First-principles data

According to vdW-DF2, CoMn₈ (No. 139) (remark: not the ground state; doubtful) has a calculated energy band gap of 0.00 eV. According to LDA, VWRhAu (No. 47) has an atomic volume of 14.2 Å³ per atom. According to PBEsol, CsRbBr₂ (No. 187) has a static dielectric constant ε0 of 5.4. According to evGW@r2SCAN, GaAl2Sb3 (I-4m2) (at 1.5 GPa) (remark: doubtful: the pseudopotential, basis or grid may have caused an error) has a calculated energy band gap of 1.57 eV.